## InAl4GaN6 in Cm
HSE06 results
remark: doubtful: it includes the strain energy of another functional's geometry
energy of mixing from InGa5N6 and InAl5N6 in the P31m structure: -4.874 meV/atom